DFT results

- Ta3Cr (space group P4/mmm, no. 123): DFT-r2SCAN lattice constant a 3.157 angstrom, c lattice constant 6.588 angstrom, theoretical density 15.04 g cm⁻³, mean NN distance 2.733 angstrom, shortest interatomic distance 2.689 angstrom
- VPd7(100) surface (space group I4/mmm, no. 139), d_slab = 9.7 Å: DFT-PBEsol surface energy 2.04 J/m²
- La3Pd(100) surface (space group Pnma, no. 62), d_slab = 3.6 Å: HISS (remark: doubtful: it includes the strain energy of another functional's geometry) surface energy 0.99 J/m²
- Ta4NbMo5 (space group P4/mmm, no. 123): DFT-PBEsol density of electronic states g(E) within roughly 0.2 eV on either side of the Fermi level 0.659 states/eV per atom, G_Hill 87.84 GPa, Young's modulus (Voigt–Reuss–Hill average) 235.2 GPa, stiffness matrix element C11 407.1 GPa, stiffness matrix element C12 166.5 GPa, stiffness matrix element C13 158.9 GPa
- TiNbMo (space group P3m1, no. 156): DFT-PBEsol min. optical phonon freq. at Γ (imag. as negative) 170.4 cm^-1
- HfZrCu3(010) surface (space group Cmcm, no. 63), d_slab = 12.6 Å: DFT-PBEsol work function 3.42 eV
- Mg2Co2Ge (space group P4/mbm, no. 127), In substitutional on Ge (InGe), doped with 25% indium: PBEsol+DMFT largest local d moment surviving at long times in the paramagnet 0.208 μ_B, largest instantaneous d-shell moment m_inst 1.357 μ_B
- Ba2SnO4 (space group Ama2): DFT-r2SCAN hole conductivity effective mass (directional harmonic mean) 1.000 m_0
- SnSi4C2Ge3(100) surface (space group Imm2, no. 44), d_slab = 5.2 Å: DFT-r2SCAN surface energy 1.10 J/m²
- Ag2PdF4 (space group P21/c, no. 14): OFR2 (remark: doubtful: it includes the strain energy of another functional's geometry) enthalpy of formation -1.09 eV/atom
- WIrRh, film, in (010) orientation,, thickness ≈ 9 Å, indices referred to the ordered cell: DFT-r2SCAN work function 5.14 eV
- HgAt2 (space group P42/nmc), Cu substituting for Hg, 1 in 8: PET-MAD-S 1.6+D3(BJ) (machine-learned potential) energy of substitution 0.50 eV
- Cu10In5B5Se18Br2 (space group P1, no. 1), well-separated dopants: optPBE-vdW (remark: doubtful: it includes the strain energy of another functional's geometry) defect pairing energy (negative when pairing is favourable) -0.941 eV
- Co3Ni (space group R-3m), (11-20) surface, 4.9 Å film: r2SCAN+rVV10 density of electronic states g(E) within roughly 0.2 eV on either side of the Fermi level 0.861 states/eV per atom, spin polarization ratio near the Fermi energy -63.01 %, maximum local spin moment 2.067 μ_B
- Cu4ScInAl2Se8 (space group Amm2, no. 38): PET-MAD-S 1.6 (machine-learned potential) transverse wave speed c_T in a polycrystalline solid 2.006 km/s, Debye temperature Θ_D from the average sound velocity 236.7 K
- Sc2PdGa3 (space group P63/mmc), neutral Ga vacancy, 36-atom cell: DFT-PBEsol density of electronic states g(E) within roughly 0.4 eV on either side of the Fermi level 0.798 states/eV per atom
- Ba2SH2(11-20) surface (space group P-3m1, no. 164), d_slab = 8.9 Å: DFT (LDA) calculated smallest direct gap 2.030 eV
- YPt2Al (space group P63/mmc, no. 194): DFT-PBEsol density of electronic states g(E) within roughly 0.2 eV on either side of the Fermi level 0.502 states/eV per atom, G_Hill 52.56 GPa, Young's modulus (Voigt–Reuss–Hill average) 140.5 GPa, stiffness matrix element C11 219.9 GPa, stiffness matrix element C12 133.7 GPa, stiffness matrix element C13 97.11 GPa
- CaSc2Pd2 (space group P4/mbm), neutral H interstitial, 30-atom cell: WC density of electronic states g(E) within roughly 0.4 eV on either side of the Fermi level 0.817 states/eV per atom
- rock-salt CdS (space group Fm-3m), Gd substituting for Cd, 1 in 16: DFT-PBEsol lattice constant a 5.424 angstrom, ⟨d⟩ from the doped site to its 6 NNs 2.742 angstrom, change in average atomic volume 1.482 %
- TaMo8(110) surface (space group I4/mmm, no. 139), d_slab = 6.7 Å: DFT-r2SCAN work function 4.71 eV
- Ru3PtNi2(100) surface (space group Pmma, no. 51), d_slab = 7.4 Å: HSEsol work function 5.14 eV
- ZnMoN2(11-20) surface (space group P63/mmc, no. 194), d_slab = 5.8 Å: HISS CBM depth below vacuum 3.35 eV
- Hg2Zn2SeTe3 (space group P3m1, no. 156): DFT-PBEsol stiffness matrix element C44 14.88 GPa, polycrystalline Poisson's ratio ν (Hill average) 0.335, isotropic aggregate V_P 3.191 km/s, transverse wave speed c_T in a polycrystalline solid 1.589 km/s, Debye temperature Θ_D from the average sound velocity 171.3 K